First-principles data

tetragonal TiSb2(112)/hexagonal BaNiO3(10-10) by r2SCAN+rVV10 -> shortest interatomic distance across the interface 1.79 angstrom, interfacial dipole energy 1.38 eV
R-3 Ba2BiSbO6(10-11) on P-3m1 MgAl2C2(0001) by r2SCAN+rVV10 with HSE06 band edges -> band offset VBM(Ba2BiSbO6) − VBM(MgAl2C2) -1.32 eV, band offset CBM(Ba2BiSbO6) − CBM(MgAl2C2) -1.14 eV
cubic Co2MnSi(111)/orthorhombic Ni2Ge(100) by r2SCAN+rVV10 -> separation work 4.47 J/m^2, shortest interatomic distance across the interface 2.33 angstrom, junction contact potential -0.70 eV
tetragonal AlInP2(100) [zincblende (110)]/tetragonal AgInS2(110) by HSE06 (remark: not checked against measurements) -> band offset VBM(AlInP2) − VBM(AgInS2) 0.41 eV, band offset CBM(AlInP2) − CBM(AgInS2) 1.14 eV
P63/mmc AlTi4N3(0001) on R-3m NaRhO2(0001) by r2SCAN+rVV10 -> shortest interatomic distance across the interface 3.39 angstrom, interfacial dipole energy 3.00 eV
ML WS2 in contact with Tl(10-10) by r2SCAN+rVV10 -> vacuum-level shift ΔE_vac upon sheet adsorption 0.520 eV
GaAs(001) with an ErSb overlayer by r2SCAN -> γ_int 0.45 J/m^2
Si→B substitution at the CoSi2(110)/Si(110) junction interface, 2D concentration of 1.59×10¹⁴ atoms per cm² by r2SCAN (remark: another sort of site lies lower; the contact is strongly strained; an idealized interface; this method failed its lab check) -> energy change on moving the impurity from the main interface site to a substitutional site in the silicon interior 0.59 eV, substitutional impurity energy in the fifth atomic plane of silicon, referenced to the principal interfacial site 0.44 eV, energy at the substitutional site in the third Si atomic layer relative to the main interface site 0.20 eV, relative energy (Si site in the 2nd Si atomic layer vs. main interface site) 0.00 eV, energy with respect to the main interfacial site when replacing Si in the first atomic layer of silicon 0.14 eV, energy at the Si site in bulk CoSi2 relative to the main interface site 1.44 eV